Simulation summary

Calculations on randomly distributed Zn_Al substitutional defects in Al1 Ni1 (Pm3̄m) (6.1 per 100 lattice sites, or 12% of the Al sites) with PBEsol yield a typical distance from Zn to the nearest Zn of 3.64 Å, a typical distance from Zn to the nearest Al of 2.84 Å, a typical distance from Zn to the nearest Ni of 2.48 Å, a typical distance from Al to the nearest Al of 2.85 Å, a typical distance from Al to the nearest Ni of 2.46 Å and a typical distance from Ni to the nearest Ni of 2.83 Å. With PBEsol, we obtain for randomly distributed Zn_Rh substitutional defects in Rh (Fm3̄m) (2.9 per 100 lattice sites) a typical distance from Zn to the nearest Zn of 4.15 Å, a typical distance from Zn to the nearest Rh of 2.66 Å and a typical distance from Rh to the nearest Rh of 2.66 Å.